Computed values

Q: What does rev-vdW-DF2 give for PZT 50/50 (Pb2ZrTiO6) (#99) (-1% isotropic strain within the (100) plane)?
A: The hole conductivity effective mass (directional harmonic mean) is 0.536 m0, the strain energy is 1.815 meV atom⁻¹ and the average in-plane stress (σxx + σyy)/2 (tensile > 0) is -2.153 GPa.